When a Zn-for-Au substitution in Ba2CaAu (P4/mmm) (1 out of 8) is calculated with TM, the electronic density of states near the Fermi level (within about 0.4 eV) is 1.060 states/eV per atom.

We ran r2SCAN on a neutral Al-site vacancy (14-fold site) in ZrCu4Al8 (Immm) (26-site supercell, all Δμ = 0 relative to the elemental phases) and found that its E_f is 0.70 eV.

We ran PBEsol on a neutral Y-site vacancy (next to 3 P and 2 Se) in Y8P4Se3 (C2/m) (30-atom host supercell) and found that its electronic density of states near the Fermi level (within about 0.4 eV) is 0.388 states/eV per atom.

We ran r2SCAN on the CuNiO2 (100) surface (C2/m) (thickness t = 9.7 Å) (remark: doubtful) and found that its maximum local spin moment is 1.559 μ_B, its electronic density of states near the Fermi level (within about 0.2 eV) is 0.262 states/eV per atom and its spin polarization around the Fermi energy is -28.48 %.

We ran SOGGA on Pt8Cu (I4/mmm) (remark: doubtful: it includes the strain energy of another functional's geometry) and found that its ΔEf is -0.03 eV atom⁻¹.

When Rb2LiGaF6 (R-3m) is calculated with HISS, the computed maximum gap around the Fermi energy is 10.17 eV and the computed gap between the highest occupied and lowest unoccupied levels is 10.17 eV.

We ran PBEsol on TiN and found that its electronic density of states near the Fermi level (within about 0.4 eV) is 0.402 states/eV per atom.

When SrCu2B2O6 (I4/mcm) is calculated with HSEsol (remark: not the ground state; doubtful), the computed maximum gap around the Fermi energy is 3.191 eV.

When a neutral O interstitial in Y3Zn4Ga4 (C2/m) (33-atom cell) is calculated with r²SCAN+D3(BJ), the electronic density of states near the Fermi level (within about 0.4 eV) is 0.227 states/eV per atom.

We ran PBEsol on Mo2IrNiGe2 (P-4m2) and found that its atomic volume is 14.3 Å3/atom.

We ran PBEsol on the LaRh2P2 (100) surface (I4/mmm) (thickness t = 4.1 Å) and found that its electronic density of states near the Fermi level (within about 0.2 eV) is 0.991 states/eV per atom.

When a Si-for-Ge substitution in Ca5GaGe2 (I4/mcm) (1 out of 8) is calculated with optPBE-vdW (remark: doubtful: it includes the strain energy of another functional's geometry), the substitutional energy is 0.36 eV.

When Y3Ni2Au2 (P-1) is calculated with PBEsol, the electronic density of states near the Fermi level (within about 0.4 eV) is 0.666 states/eV per atom.

When a neutral Ga-site vacancy (site 7 of 7) in Ga7P3Sb4 (Cm) (42-site supercell, all Δμ = 0 relative to the elemental phases) is calculated with AM05 (remark: doubtful: it includes the strain energy of another functional's geometry), the E_f is 1.27 eV.

When Ti2Pt2S5O3 (Cm) is calculated with mBEEF (remark: doubtful: it includes the strain energy of another functional's geometry), the mixing energy relative to TiPtO4 and TiPtS4 in the I41md structure is -7.254 meV/atom.

We ran r2SCAN on the La3Rh2In3 (010) surface (C2/m) (thickness t = 7.2 Å) and found that its work function Φ is 3.37 eV.

We ran MEAM (force field) on MnFe3Co (Cmmm) and found that its atomic volume is 11.8 Å3/atom.

We ran MN15-L on a neutral N vacancy (site 1 of 2) in B5N2PAs2 (Cm) (30-atom cell) and found that its net μ_spin per cell is 1 μ_B and its maximum local spin moment is 0.284 μ_B.

We ran PBEsol+DMFT on Nb6IrAu (Pm-3) and found that its maximum long-time d-shell magnetic moment in the paramagnetic phase is 0.095 μ_B, its maximum short-time (τ = 0) d-shell moment is 1.737 μ_B and its quasiparticle mass enhancement factor m*/mb is 1.111.

When Si substituting for P in FePSe (P21/c) (1 in 12) is calculated with PBEsol, the substitutional energy is 0.84 eV.

When In2GaB7N10 (P1) is calculated with MS0 (remark: doubtful: it includes the strain energy of another functional's geometry), the mixing energy relative to InGa4N5 and InB4N5 in the Cm structure is 58.41 meV/atom.

When an In-for-Si substitution (4-fold site) in La2AuCu4Si3 (C222) (1 out of 9) is calculated with r2SCAN, the electronic density of states near the Fermi level (within about 0.4 eV) is 0.417 states/eV per atom.

When RbCoF3 (P4/mmm) is calculated with HSE06, the maximum local spin moment is 2.781 μ_B. In the lab, RbCoF3 (phase not stated) shows an ordered moment of 3 μB (for Co, 4.2 K).

We ran r2SCAN on a neutral Al-on-Se antisite in CuAlSe2 (P42/m) (32-atom cell) and found that its net μ_spin per cell is 1 μ_B and its maximum local spin moment is 0.085 μ_B.